DFT results

At the HSE06@PBE level, the (101) Ge₂Si surface (I4₁/amd) (7.7 Å thick hydrogen-passivated film) shows a calculated bandgap energy of 1.9 eV. According to HSE, NiIn₁₅Se₁₆ (P3m1) has a calculated energy separation between the highest filled and lowest empty states of 0.022 eV and a largest atomic spin magnetic moment of 1.591 μ_B. At the PET-OMat-S (machine-learned potential) level, Ru₃V (Pm3̄m) shows a ΔEf of -0.1 eV/atom. According to r²SCAN, a neutral Pd antisite on the Te site (3-fold site) in Pd₂Te₃ (R3̄m) (35 atoms per supercell) has a mean outward displacement of first-shell atoms from the defect site of -0.375 Å and a maximum host-atom displacement Δr_max of 0.378 Å. According to r²SCAN, BaPd6Sb4 (P-6m2) has a N(E) within ~0.4 eV of EF of 0.465 states/eV per atom. According to MACE-MPA-0 (machine-learned potential), SnNiSb (R3̄m) has a volume of 22 Å³ per atom. According to GGA-PBEsol, a P substitutional on N (site 2 of 4) in Al₃Sc₅N₈ (P2/m) (1 of 16 replaced) has a ΔE_sub of 4.4 eV. According to GGA-PBEsol, a neutral Se monovacancy (site 1 of 3) in Sc₅GeSe₅ (P1̄) (33 atoms per supercell) (remark: doubtful: it relaxed to a cell whose proportions differ from the given one's by over 8%) has a N(E) within ~0.4 eV of EF of 0.387 states/eV per atom.